At the optB88-vdW//r2SCAN+rVV10 level, H2 adsorbed on methylated amorphous SiO2 (a model of SiOCH), with 2.8 Si-CH3 and 1.4 OH per nm², carrying the product of O-H* + Ru(cymene)(chd) → O-Ru(cymene)(chd·H)* (1.45 nm² cell) (remark: not checked against measurements; one patch of a glass that a learned potential made; the slab may have a lower form) shows a molecular adsorption energy, E(surface + molecule) − E(surface) − E(molecule) of -0.11 eV.